First-principles data

wet chemical oxidation of the Si-Sn bond in SiGeSn (cluster model SiH2(OH)-SnH3) by aqueous H2O2, with 3 extra water molecules treated explicitly, 1 mol L⁻¹ etchant, oxidation via a multistep mechanism by PBE0-D3(BJ)/SMD//B3LYP-D4 (remark: this method missed its lab check; the change with temperature is unreliable; a lower path may exist) => log10 of the Eyring rate constant per bond (s⁻¹) at 80 °C and 1 M etchant 0.4
wet-chemical scission of the organosilicate low-k model compound SiF3–CH3 at its Si–C bond by OH⁻ plus N(CH3)4⁺ in aqueous medium, associative reaction path, 1 M etchant as a preformed complex, 3 added explicit waters by PBE0-D3(BJ)/SMD//B3LYP-D4 (remark: this method missed its lab check; the change with temperature is unreliable) => decadic logarithm of the Eyring–Polanyi rate per bond in s⁻¹ at 80 °C with the pre-formed etchant complex at 1 mol dm⁻³ -8.5
aqueous Si-Si bond oxidation by H2O2 with added HF in the SiH2(SiH3)-SiH3 cluster used to model silicon, 3 extra explicit H2O, preassociated etchant at 1 mol/L, concerted oxidation by r2SCAN-D4/SMD//B3LYP-D4 (remark: this method missed its lab check; the change with temperature is unreliable) => decadic logarithm of the Eyring–Polanyi rate per bond in s⁻¹ at 80 °C with the pre-formed etchant complex at 1 mol dm⁻³ -0.4
aqueous reaction Ti(OH)3-OSi(OH)3 + HCl (Ti–O cleavage, Ti silicate cluster model), with 3 extra waters treated explicitly, 1 mol L⁻¹ preassembled etchant, metal first coordinates the incoming group by r2SCAN-D4/SMD//B3LYP-D4 (remark: this method missed its lab check; the change with temperature is unreliable; the metal has fewer neighbors than in many solids, so may react far more easily than its film; the metal may hold too few waters; ωB97M-V's barriers on metals are below measured ones; forms with a further bridge, which can be much lower, were left out) => decadic logarithm of the Eyring–Polanyi rate per bond in s⁻¹ at 80 °C with the pre-formed etchant complex at 1 mol dm⁻³ 7.8
the aqueous cleavage of the Si-N bond of Si(NH2)2(OH)-NHSiH3 (a cluster model of silicon nitride) by OH⁻ with N(CH3)4⁺, 3 further explicit waters, etchant at 1 mol/L, its parts already together, associative path by ωB97M-V/C-PCM//B3LYP-D4 (remark: this method missed its lab check; the change with temperature is unreliable; ωB97M-V's Si-N barriers are far below those from measured etch rates) => decadic logarithm of the Eyring–Polanyi rate per bond in s⁻¹ at 80 °C with the pre-formed etchant complex at 1 mol dm⁻³ 2.8
SiH(SiH3)2-H + HCl (Si-H cleavage in water, Si cluster model), direct mechanism with no adduct intermediate, 3 additional explicit waters, preformed etchant complex at 1 mol/L by DLPNO-CCSD(T)/CBS//B3LYP-D4 plus ωB97M-V/SMD solvation (remark: this method missed its lab check; the change with temperature is unreliable) => decadic logarithm of the Eyring–Polanyi rate per bond in s⁻¹ at 80 °C with the pre-formed etchant complex at 1 mol dm⁻³ -4.9
aqueous cleavage of the Si-N bond of Si(NH2)2(OH)-NHSiH3 (a cluster model of silicon nitride) by HO2⁻ (keeping its O-O bond), 3 additional explicit water molecules, 1 M etchant, associative mechanism by r2SCAN-D4/SMD//B3LYP-D4 (remark: this method missed its lab check; the change with temperature is unreliable; ωB97M-V's Si-N barriers are far below those from measured etch rates) => log10 of the Eyring rate constant per bond (s⁻¹) at 80 °C and 1 M etchant 6.1
the aqueous cleavage of the Ge-Si bond of GeF3-SiH3 (a cluster model of SiGe) by water, 3 further explicit waters, in pure water, associative path by LC-ωPBE-D3(BJ)/SMD//B3LYP-D4 (remark: this method missed its lab check; the change with temperature is unreliable; ωB97M-V's barriers for Ge and SiGe are far above those from measured etch rates) => log10(k_Eyring/s⁻¹) per bond at 80 °C in pure water -16.2, log10(k_Eyring/s⁻¹) per bond at 160 °C in pure water -12.3
Si–Si scission by F⁻(aq) at Si(OH)F-Si in a Si(100) cluster model (edge site, H-terminated Si10 cage), 3 additional explicit water molecules, 1 M etchant, associative mechanism by ωB97M-V/C-PCM//B3LYP-D4 (remark: this method missed its lab check; the change with temperature is unreliable) => log10 of the Eyring rate constant per bond (s⁻¹) at 80 °C and 1 M etchant 8.1
hydrolysis of a silicon nitride cage cluster (Si4(NH)6, SiH-NH at the reacting corner, H at the others) at that corner's Si–N bond in water with assistance from H3PO4, 3 additional explicit water molecules, 1 M etchant, associative mechanism by LC-ωPBE-D3(BJ)/SMD//B3LYP-D4 (remark: this method missed its lab check; the change with temperature is unreliable; rough, as its top isn't a saddle; ωB97M-V's Si-N barriers are far below those from measured etch rates) => log10 of the Eyring rate constant per bond (s⁻¹) at 80 °C and 1 M etchant 10.8, log10 of the Eyring rate constant per bond (s⁻¹) at 160 °C and 1 M etchant 10.3
aqueous cleavage of the Si-C bond of Si(OH)3-C2H5 (a cluster model of a low-k film, as made or after a plasma) by F⁻, 3 additional explicit water molecules, 1 M etchant, associative mechanism by ωB97M-V/C-PCM//B3LYP-D4 (remark: this method missed its lab check; the change with temperature is unreliable) => log10 of the Eyring rate constant per bond (s⁻¹) at 80 °C and 1 M etchant -13.5
breaking of the Ge-Si bond in a cluster model of SiGe, GeH(GeH3)(SiH3)-SiH3, on reaction with F⁻ in the aqueous phase, 1 M etchant, +3 explicit H2O, direct reaction, no adduct formed by ωB97M-V/C-PCM//B3LYP-D4 (remark: this method missed its lab check; the change with temperature is unreliable; ωB97M-V's barriers for Ge and SiGe are far above those from measured etch rates) => log10 of the Eyring rate constant per bond (s⁻¹) at 80 °C and 1 M etchant -15.1
the aqueous cleavage of the Si-Ge bond of Si(GeH3)F2-GeH3 (a cluster model of SiGe) by HF, 3 further explicit waters, etchant at 1 mol/L, associative path by PBE0-D3(BJ)/SMD//B3LYP-D4 (remark: this method missed its lab check; the change with temperature is unreliable; ωB97M-V's barriers for Ge and SiGe are far above those from measured etch rates) => log10 of the Eyring rate constant per bond (s⁻¹) at 80 °C and 1 M etchant 1.7
wet-etch reaction in which aqueous F⁻ breaks the Ge-H bond of a Ge(SiH3)2(OH)-H cluster modeling SiGe, 3 additional explicit water molecules, 1 M etchant, associative mechanism by r2SCAN-D4/SMD//B3LYP-D4 (remark: this method missed its lab check; the change with temperature is unreliable; ωB97M-V's barriers for Ge and SiGe are far above those from measured etch rates) => log10 of the Eyring rate constant per bond (s⁻¹) at 80 °C and 1 M etchant -6.8
MoO2(OH)–OMoO2OH + H3O⁺(aq) (Mo–O acid hydrolysis, MoO3 cluster model), microsolvated by 3 additional H2O, c(etchant) = 1 mol/L, bond hydrolysis by r2SCAN-D4/SMD//B3LYP-D4 (remark: this method missed its lab check; the change with temperature is unreliable; rough, as its top isn't a saddle; probably too high, as the hydronium must stay beside the bond; the metal has fewer neighbors than in many solids, so may react far more easily than its film; the metal may hold too few waters; ωB97M-V's barriers on metals are below measured ones; forms with a further bridge, which can be much lower, were left out) => log10 of the Eyring rate constant per bond (s⁻¹) at 80 °C and 1 M etchant 3.9, log10 of the Eyring rate constant per bond (s⁻¹) at 160 °C and 1 M etchant 3.5
splitting of the Si–Si linkage in Si(OH)3-SiH3 (a molecular model of silicon) by the combined action of two HF in water, associative reaction path, 1 M etchant as a preformed complex, 3 added explicit waters by DLPNO-CCSD(T)/CBS//B3LYP-D4 plus ωB97M-V/SMD solvation (remark: this method missed its lab check; the change with temperature is unreliable) => decadic logarithm of the Eyring–Polanyi rate per bond in s⁻¹ at 80 °C with the pre-formed etchant complex at 1 mol dm⁻³ -1.6
HF-induced Ge-Ge bond breaking in Ge(GeH3)2F-GeH3 (a germanium cluster model) in water, 1 M etchant, +3 explicit H2O, direct reaction, no adduct formed by r2SCAN-D4/SMD//B3LYP-D4 (remark: this method missed its lab check; the change with temperature is unreliable; ωB97M-V's barriers for Ge and SiGe are far above those from measured etch rates) => log10 of the Eyring rate constant per bond (s⁻¹) at 80 °C and 1 M etchant -9.3
H3PO4-induced Ge-Ge bond breaking in GeH2(GeH3)-GeH3 (a germanium cluster model) in water, 1 M etchant, +3 explicit H2O, direct reaction, no adduct formed by LC-ωPBE-D3(BJ)/SMD//B3LYP-D4 (remark: this method missed its lab check; the change with temperature is unreliable; ωB97M-V's barriers for Ge and SiGe are far above those from measured etch rates) => log10 of the Eyring rate constant per bond (s⁻¹) at 80 °C and 1 M etchant -15.5, log10 of the Eyring rate constant per bond (s⁻¹) at 160 °C and 1 M etchant -12.1
aqueous cleavage of the Si-Si bond of Si(SiH3)(PH2)(OH)-SiH3 (a cluster model of silicon with phosphorus) by HF2⁻, 3 additional explicit water molecules, 1 M etchant, associative mechanism by LC-ωPBE-D3(BJ)/SMD//B3LYP-D4 (remark: this method missed its lab check; the change with temperature is unreliable) => log10 of the Eyring rate constant per bond (s⁻¹) at 80 °C and 1 M etchant -3.0
HF2⁻-induced splitting of SiH2(OH)-Ge(GeH3)3 (SiGe model cluster) at its Si–Ge bond under aqueous conditions, 3 additional explicit water molecules, 1 M etchant, associative mechanism by ωB97M-V/C-PCM//B3LYP-D4 (remark: this method missed its lab check; the change with temperature is unreliable; ωB97M-V's barriers for Ge and SiGe are far above those from measured etch rates) => log10 of the Eyring rate constant per bond (s⁻¹) at 80 °C and 1 M etchant 2.4
SiH(SiH3)2-H + NH3 (Si-H cleavage in water, Si cluster model), 1 M etchant, +3 explicit H2O, direct reaction, no adduct formed by ωB97M-V/C-PCM//B3LYP-D4 (remark: this method missed its lab check; the change with temperature is unreliable; rough, as its top isn't a saddle) => log10 of the Eyring rate constant per bond (s⁻¹) at 80 °C and 1 M etchant -13.5
the aqueous cleavage of the Si-O bond of Si(CH3)(OH)2-OSiH3 (a cluster model of a low-k organosilicate) by water (helped by NH3), 3 further explicit waters, etchant at 1 mol/L, associative path by r2SCAN-D4/SMD//B3LYP-D4 (remark: this method missed its lab check; the change with temperature is unreliable) => log10 of the Eyring rate constant per bond (s⁻¹) at 80 °C and 1 M etchant 1.9
Si(CH3)2(OH)–OSi(OH)3 + H3PO4 (aqueous Si–O cleavage, low-k organosilicate cluster model), 1 M etchant, +3 explicit H2O, direct reaction, no adduct formed by PBE0-D3(BJ)/SMD//B3LYP-D4 (remark: this method missed its lab check; the change with temperature is unreliable) => log10 of the Eyring rate constant per bond (s⁻¹) at 80 °C and 1 M etchant -2.7, log10 of the Eyring rate constant per bond (s⁻¹) at 160 °C and 1 M etchant -1.8
Si-Si scission by HF2⁻(aq) (Si model cluster: SiH2(OH)-SiH(SiH3)2), 3 additional explicit water molecules, 1 M etchant, associative mechanism by ωB97M-V/C-PCM//B3LYP-D4 (remark: this method missed its lab check; the change with temperature is unreliable) => log10 of the Eyring rate constant per bond (s⁻¹) at 80 °C and 1 M etchant 3.3